Computed values

Q: What does PBEsol give for lead incorporated on the gallium sublattice (Pb_Ga) in GaInZnO₄ in R3m (ordered model, charge +1) (remark: its small supercell probably lowers the symmetry)?
A: The distance from Pb to O (the 4 nearest O) is 2.09 Å, the stretching force constant between Pb and O (the 4 nearest O) is 11.5 eV/Å², the distance from Pb to O (the 5th nearest O) is 2.10 Å and the stretching force constant between Pb and O (the 5th nearest O) is 10.8 eV/Å².